adsorbate-free Co(0001), surface Co atom (bonded to 9 Co, and to O of the adsorbate; 0.1 Å above the adsorbate-free surface's top heavy atom) beside the adsorbed product of the step OMe* → H2C=O* + H* (earlier: OMe is adsorbed alone), coverage 1.19 per nm² by RPBE ΔSCF on r2SCAN+rVV10 geometries (remark: its calibration, in a metal, may not carry over; the product may have lower forms; about the mean of a spin-split line) => Co 2p3/2 BE (vs. E$_{F}$, one-point calibration to experiment) 778.19 eV
clean Si-Co-Si trilayer-terminated CoSi$_{2}$(111), surface Co atom (bonded to 7 Si, and to Cl of the adsorbate; 0.5 Å below the adsorbate-free surface's top heavy atom; one of 2 alike) beside reacted SnCl4 (split into Cl2Sn (on Co and Si) and 2 × Cl (on Co and Si)), coverage 0.91 per nm² by PBEsol ΔSCF on r2SCAN+rVV10 geometries (remark: its lab check passed, but had no case like this; its calibration, in a metal, may not carry over; other products may be lower) => Co 2p3/2 BE (vs. E$_{F}$, one-point calibration to experiment) 778.39 eV
bare TiN(100), Co atom (in C11H10Co2O5; bonded to 5 C and Co, and to Ti of the surface) of the adsorbed product of the step CCTBA → CO* + C11H10Co2O5* (CCTBA dissociates at its Co-C bond), coverage 0.86 per nm² by PBEsol ΔSCF on r2SCAN+rVV10 geometries (remark: its lab check passed, but had no case like this; its calibration, in a metal, may not carry over; the product may have lower forms; less sure for a transition metal in a compound) => Co 2p3/2 BE (vs. E$_{F}$, one-point calibration to experiment) 779.99 eV
Ru(0001)-(2×2) with 0.25 ML of O in hcp sites, Co atom (in C12H9Co2O6; bonded to 5 C, and to 2 Ru of the surface) of reacted dicobalt hexacarbonyl tert-butylacetylene (split into C12H9Co2O6 (on O and Ru) and H (on Ru)), coverage 0.57 per nm² by RPBE ΔSCF on r2SCAN+rVV10 geometries (remark: its lab check passed, but had no case like this; its calibration, in a metal, may not carry over; other products may be lower; less sure for a transition metal in a compound) => Co 2p3/2 BE (vs. E$_{F}$, one-point calibration to experiment) 779.34 eV